DFT results

* a-HfO2 with OH coverage of 6.7 nm⁻², surface Hf atom (bonded to 6 O, and to F of the adsorbate; 3.1 Å below the adsorbate-free surface's top heavy atom) beside intact adsorbed MoF6, coverage 0.84 per nm²: PBEsol ΔSCF on r²SCAN+rVV10 geometries (remark: its lab check passed, but had no case like this; one small patch, and a learned potential made the glass; partly dissociated, with a bond stretched by over 18%; a bond of the surface opens; less sure for a transition metal in a compound) core-level Hf 4f7/2 binding-energy shift (relative to the substrate's own line) 0.65 eV